DFT results

transition-state theory on r2SCAN+rVV10 (no better than guessing on published processes) gives the initial uptake of (1-ethyl-1,4-cyclohexadiene)(ethylbenzene)ruthenium with no inhibitor on bare Ru(0001) versus hydroxylated monoclinic ZrO2(-111), with 4.5 bridging OH per nm² (precursor at 10 Pa) (remark: this method missed its lab check on sticking probabilities; first steps on ideal surfaces, not a film's selectivity; the limits are for a further step that takes 1 s or no time; this approach missed its lab check on selectivity; uptake on Ru(0001) may be too high; uptake on ZrO2 may be too low) a lower limit of log_10[R_uptake(Ru(0001))/R_uptake(ZrO2)] at 150 °C of 9.8, a lower limit of log_10[R_uptake(Ru(0001))/R_uptake(ZrO2)] at 250 °C of 9.1, a lower limit of log_10[R_uptake(Ru(0001))/R_uptake(ZrO2)] at 350 °C of 8.6, an orders of magnitude by which uptake on Ru(0001) is faster than on ZrO2 at 150 °C, upper limit of 15.3, an orders of magnitude by which uptake on Ru(0001) is faster than on ZrO2 at 250 °C, upper limit of 16.0 and an orders of magnitude by which uptake on Ru(0001) is faster than on ZrO2 at 350 °C, upper limit of 15.1.